Computed values

Ni-doped Σ5 (001) twist grain boundary of fcc Rh, substituting for Rh, 2.77 solute atoms per nm² by r2SCAN -> shortest Ni–Rh interatomic distance 2.62 Å, q_Bader(Ni solute) 0.23 e, additional expansion perpendicular to the boundary plane vs. the clean boundary -0.06 Å